Calculations on the Ru-Al compound Ru7Al [No. 187] with HSEsol+SOC yield an average DOS within approximately ±0.2 eV of the Fermi level of 0.596 states/eV per atom. With BEEF-vdW, we obtain for the strontium gold arsenide SrAuAs [No. 187] an average DOS within approximately ±0.2 eV of the Fermi level of 0.054 states/eV per atom. With PBEsol, we obtain for VGaO2 [R-3m] an average DOS within approximately ±0.2 eV of the Fermi level of 0.639 states/eV per atom, a mean Fermi velocity ⟨vF⟩ of 3.012 10⁵ m/s, a Voigt–Reuss–Hill shear modulus of 54.29 GPa, a VRH Young's modulus of 138.0 GPa, an elastic stiffness constant C11 of 175.7 GPa and an elastic stiffness constant C12 of 100.9 GPa. With LDA, we obtain for the strontium osmium iridium selenide SrOsIrSe6 [No. 149] an average DOS within approximately ±0.2 eV of the Fermi level of 0.547 states/eV per atom.